Within LC-ωPBE + transition-state theory with a kT/h prefactor, a Si dangling bond backed by two C and one N near the nitrided SiO2/4H-SiC(11-20) interface (0.6 Å into the 4H-SiC from interface 1, total charge 0, reaction: Si• + H2 → Si-H + H) (remark: one path at one site in one model; the same calculation in HSE06 missed its lab check) is found to have a log10 of the zero-point-corrected forward rate per second (at 125 °C) of 7.6 and a log10 of the zero-point-corrected forward rate per second (at 400 °C) of 10.0.
Within HISS + transition-state theory with a kT/h prefactor, a Si dangling bond (backed by two Si and one O) near the interface of HfO2/SiO2 on Si(001) (0.6 Å into the Si from interface 1, the upper (001) face of Si against SiO2, total charge 0, reaction: Si-H → H in one of that atom's back bonds) (remark: one path at one site in one model; the same calculation in HSE06 missed its lab check) is found to have a log10 of the zero-point-corrected forward rate per second (at 125 °C) of -17.0 and a log10 of the zero-point-corrected forward rate per second (at 400 °C) of -4.6.
a Si dangling bond (backed by three O) near the interface of SiO2 on Si(001) (3.1 Å into the amorphous SiO2 from interface 1, total charge 0, reaction: Si• + H2 → Si-H + H) was studied in HSE06 + transition-state theory with a kT/h prefactor (remark: one path at one site in one model; this method missed its lab check), where its log10 of the zero-point-corrected forward rate per second (at 125 °C) equals 8.4 and its log10 of the zero-point-corrected forward rate per second (at 400 °C) equals 10.5.
Si dangling bond (Ge, O, Si back bonds) near the interface in HfO₂/SiO₂/Si₀.₇₅Ge₀.₂₅(001) strained to match Si (0.6 Å into the Si0.75Ge0.25 from interface 1, the upper (001) face of Si0.75Ge0.25 against SiO2, total charge 0, reaction: Si-H → H in one of that atom's back bonds) was studied in HISS + transition-state theory with a kT/h prefactor (remark: one path at one site in one model; the same calculation in HSE06 missed its lab check), where its log10 of the zero-point-corrected forward rate per second (at 125 °C) equals -17.3 and its log10 of the zero-point-corrected forward rate per second (at 400 °C) equals -4.7.
O vacancy in the vicinity of the a-In₃GaZn₂O₈/a-HfO₂ interface (2.8 Å into the amorphous In3GaZn2O8 from interface 2, total charge 0, reaction: the O vacancy + H2 → 2 H on its cations) was studied in r2SCAN+rVV10 + transition-state theory with a kT/h prefactor (remark: one path at one site in one model; not checked against measurements), where its log10 of the zero-point-corrected forward rate per second (at 125 °C) equals 6.3, its log10 of the zero-point-corrected forward rate per second (at 400 °C) equals 9.2, its log10 of the zero-point-corrected reverse rate per second (at 125 °C) equals -1.1 and its log10 of the zero-point-corrected reverse rate per second (at 400 °C) equals 4.9.
Within r2SCAN + transition-state theory with a kT/h prefactor, regular O site near the interface between amorphous InGaZnO₄ and amorphous SiO₂ on top of it (0.3 Å into the amorphous SiO2 from interface 1, total charge +1, reaction: O-H → H on another O, sought towards the channel's middle) (remark: one path at one site in one model; not checked against measurements) is found to have a log10 of the zero-point-corrected forward rate per second (at 125 °C) of 7.6, a log10 of the zero-point-corrected forward rate per second (at 400 °C) of 10.0, a log10 of the zero-point-corrected reverse rate per second (at 125 °C) of 1.6 and a log10 of the zero-point-corrected reverse rate per second (at 400 °C) of 6.4.
Within RPBE + transition-state theory with a kT/h prefactor, a Si dangling bond (two O neighbors and one Si neighbor) near the interface between SiO₂ and Si₀.₇₅Ge₀.₂₅(110) pseudomorphically strained to Si (1.4 Å into the amorphous SiO2 from interface 1, total charge 0, reaction: Si-H + H′2 → Si-H′ + HH′) (remark: one path at one site in one model; the same calculation in HSE06 missed its lab check) is found to have a log10 of the zero-point-corrected forward rate per second (at 125 °C) of -9.4, a log10 of the zero-point-corrected forward rate per second (at 400 °C) of 0.0, a log10 of the zero-point-corrected reverse rate per second (at 125 °C) of -17.6 and a log10 of the zero-point-corrected reverse rate per second (at 400 °C) of -4.9.